Ca12CuMg5Ir6O36 in P-1; r²SCAN; volume: 11 Å³/atom
Ni5Sn in C2/m; r²SCAN; volume: 12 Å³/atom